A two-dimensional structure of monoclinic ordered WSe₁.₅S₀.₅ (Cm, monoclinic) (2 monolayers) was studied in PBE+D3(BJ) (remark: doubtful), where its electron affinity χ equals 3.47 eV. A sheet of In6TeSe2S3 (Cm) (2 layers) was studied in HSE06, where its calculated band-gap energy equals 1.80 eV.